At the ωB97X-D3(BJ) level, the transition state of the gas-phase reaction Ru(C2H5)Cp(CO)2 + cyclo[OSiH2OSiH2OSiH2] → Ru(OSiH2OSiH2OSiH2CH2CH3)Cp(CO)2 (singlet path; second reactant: a molecular model of a siloxane ring of three Si; surface modeled: silica) shows a Ru···C separation in the bond undergoing cleavage of 3.15 angstrom, a bond order (Mayer) of the Ru–C bond undergoing cleavage of 0.08, a Si···O separation in the bond undergoing cleavage of 1.76 angstrom, a bond order (Mayer) of the Si–O bond undergoing cleavage of 0.74, a bond-forming Ru···O distance of 2.66 angstrom and a BO_Mayer(Ru–O) of the forming bond of 0.11.
At the ωB97X-D3(BJ) level, the transition state of the gas-phase ligand exchange Ru(C2H5)Cp(CO)2 + AlH3 → RuH(C2H5)(CO)2 + AlH2Cp (elementary reaction 1 of 2 in the spin-singlet route) shows a Ru-C internuclear distance for the bond broken in going from reactants to products of 2.27 angstrom, a Ru-C MBO (bond broken on reaction) of 1.22, an Al-H internuclear distance for the bond broken in going from reactants to products of 1.60 angstrom, an Al-H MBO (bond broken on reaction) of 0.78, a Ru-H bond distance (bond that forms during the reaction) of 2.36 angstrom and a Mayer bond order (MBO) of the Ru–H bond created during the reaction of 0.15.
At the ωB97X-D3(BJ) level, the transition state of the gas-phase reaction RuCp2 + Si(OH)4 → Ru(OSi(OH)3)Cp + CpH (singlet path; second reactant: a molecular model of a silanol, in a model with no Si-H; surface modeled: silica) shows a Ru···C separation in the bond undergoing cleavage of 2.19 angstrom, a bond order (Mayer) of the Ru–C bond undergoing cleavage of 1.30, a H···O separation in the bond undergoing cleavage of 1.29 angstrom, a bond order (Mayer) of the H–O bond undergoing cleavage of 0.31, a bond-forming Ru···O distance of 2.12 angstrom and a BO_Mayer(Ru–O) of the forming bond of 0.36.
According to ωB97X-D3(BJ), the gas-phase reaction Ru(C2H5)Cp(CO)2 + cyclo[NHSiH2NHSiH2] → Ru(NHSiH2NHSiH2CH2CH3)Cp(CO)2 (second reactant: a molecular model of a silazane ring of two Si; surface modeled: silicon nitride) has a distance between the Ru and C atoms of the reacting bond in the first reactant of 2.13 angstrom, a Ru–C Mayer bond order in the first reactant (reacting bond) of 0.91 and a Hirshfeld charge q_Ru in reactant 1 of 0.33 e.
At the ωB97X-D3(BJ) level, the pre-reaction complex for the gas-phase reaction Ru(C6H6) + C6H5OH → RuH(OC6H5)(C6H6) (triplet; second reactant: a molecular model of a phenolic hydroxyl; surface modeled: an oxidised carbon mask, or a resist) shows a Ru-C distance (shortest additional bond between the two reactants) of 2.21 Å, a Ru-C Mayer bond order (shortest additional bond between the two reactants) of 0.45, a Ru-C distance (longest additional bond between the two reactants) of 2.73 Å, a Ru-C Mayer bond order (longest additional bond between the two reactants) of 0.14, a sum of Hirshfeld charges on the atoms of the first reactant of 0.08 e and a net spin population on the first reactant fragment of 1.51.
According to ωB97X-D3(BJ), the product complex of the gas-phase reaction RuCp2 + SiH(OSiH3)3 → RuHCp + Si(OSiH3)3(cyclo[CHCHCHCHCH]) (singlet; second reactant: a molecular model of a hydride; surface modeled: silica) has a Ru-C internuclear distance for the bond broken in going from reactants to products of 2.12 angstrom, a Ru-C MBO (bond broken on reaction) of 2.45, a Si-H internuclear distance for the bond broken in going from reactants to products of 2.47 angstrom, a Si-H MBO (bond broken on reaction) of 0.03, a Ru-H bond distance (bond that forms during the reaction) of 1.58 angstrom and a Mayer bond order (MBO) of the Ru–H bond created during the reaction of 0.73.
At the ωB97X-D3(BJ) level, the transition state of the gas-phase protolysis Ru(EtCp)(dmpd) + HI → Ru(EtCp)I + Hdmpd (singlet path, step 2 of 2; Hdmpd: 2,4-dimethyl-1,3-pentadiene, dmpd: 2,4-dimethylpentadienyl) shows a Ru-C internuclear distance for the bond broken in going from reactants to products of 2.17 angstrom, a Ru-C MBO (bond broken on reaction) of 2.33, a H-I internuclear distance for the bond broken in going from reactants to products of 2.63 angstrom, a H-I MBO (bond broken on reaction) of 0.13, a Ru-I bond distance (bond that forms during the reaction) of 3.61 angstrom and a Mayer bond order (MBO) of the Ru–I bond created during the reaction of 0.24.
According to ωB97X-D3(BJ), the gas-phase reaction Ru(dmpd)2 + Si(OH)4 → Ru(OSi(OH)3)(dmpd) + Hdmpd (second reactant: a molecular model of a silanol, in a model with no Si-H; surface modeled: silica; Hdmpd: 2,4-dimethyl-1,3-pentadiene, dmpd: 2,4-dimethylpentadienyl) has a distance between the Ru and C atoms of the reacting bond in the first reactant of 2.15 angstrom, a Ru–C Mayer bond order in the first reactant (reacting bond) of 2.79, a Hirshfeld charge q_Ru in reactant 1 of 0.38 e, a H–O interatomic distance for the bond undergoing reaction in the second reactant of 0.96 angstrom and a MBO(H–O) for the reacting bond in the second reactant of 0.94.
At the ωB97X-D3(BJ) level, the gas-phase ligand exchange Ru(CH3)Cp(CO)2 + BH3 → RuHCp(CO)2 + BH2CH3 shows a distance between the Ru and C atoms of the reacting bond in the first reactant of 2.12 angstrom, a Ru–C Mayer bond order in the first reactant (reacting bond) of 0.94, a Hirshfeld charge q_Ru in reactant 1 of 0.33 e, a B–H interatomic distance for the bond undergoing reaction in the second reactant of 1.20 angstrom, a MBO(B–H) for the reacting bond in the second reactant of 0.98 and a Hirshfeld charge of the boron atom in the second reactant of 0.18 e.
At the ωB97X-D3(BJ) level, the reactant complex of the gas-phase protolysis Ru(EtCp)(dmpd) + HCl → Ru(EtCp)Cl + Hdmpd (singlet; Hdmpd: 2,4-dimethyl-1,3-pentadiene, dmpd: 2,4-dimethylpentadienyl) shows a Ru-C internuclear distance for the bond broken in going from reactants to products of 2.14 angstrom, a Ru-C MBO (bond broken on reaction) of 2.94, a H-Cl internuclear distance for the bond broken in going from reactants to products of 1.31 angstrom, a H-Cl MBO (bond broken on reaction) of 0.86, a Ru-Cl bond distance (bond that forms during the reaction) of 3.80 angstrom and a Mayer bond order (MBO) of the Ru–Cl bond created during the reaction of 0.05.
According to ωB97X-D3(BJ), the gas-phase reaction Ru(C2H5)Cp(CO)2 + cyclo[NHSiH2NHSiH2] → Ru(cyclo[NSiH2NHSiH2])Cp(CO)2 + C2H6 (second reactant: a molecular model of a silazane ring of two Si; surface modeled: silicon nitride) has a distance between the Ru and C atoms of the reacting bond in the first reactant of 2.13 angstrom, a Ru–C Mayer bond order in the first reactant (reacting bond) of 0.91 and a Hirshfeld charge q_Ru in reactant 1 of 0.33 e.
At the ωB97X-D3(BJ) level, the gas-phase reaction Ru(C2H5)Cp(CO)2 + cyclo[CH2SiH2CH2SiH2] → Ru(CH2SiH2CH2SiH2CH2CH3)Cp(CO)2 (second reactant: a molecular model of a carbosilane ring of two Si; surface modeled: a low-k organosilicate) shows a product Ru-C distance for the bond that was broken of 5.91 angstrom, a residual Ru···C Mayer bond order in the product after cleavage of that bond of 0.00, a length of the newly formed Ru–C bond in the product of 2.14 angstrom, a Mayer's bond order for the new ruthenium-carbon bond in the reaction product of 0.86, a length of the newly formed Si–C bond in the product of 1.87 angstrom and a Mayer's bond order for the new silicon-carbon bond in the reaction product of 1.06.